Crystal	Space group	Theory	net spin moment [μB/atom]
CaCd2Te3	Cc	r2SCAN+rVV10	0.00